{"formula": "the reaction Ru(PF3)5(g) + 15 CH3CH2OH(g) → Ru(s) + 15 CH3CHO(g) + 5 PH3(g) + 15 HF(g)", "xc": "optB88-vdW//rev-vdW-DF2", "remark": "this method missed its lab check, putting depositions too far uphill", "reaction free energy at 400 °C with each gas at 1 bar [eV]": -0.37}